Simulation summary

PBE gives ZnHoCsTe<sub>3</sub> in #63 an enthalpy of formation of -1.10 eV atom⁻¹.